Compound & Space group & Theory & Remark & Electron effective mass [m_e] \\
\hline
monoclinic Cu4Cd2Si2Te3S5 & Pm, #6 & r²SCAN & - & 0.18 \\
orthorhombic Cu4Zn2SiGeSe8 & Amm2, #38 & r²SCAN & doubtful: the gap is so narrow that the bands may be inverted & 0.08 \\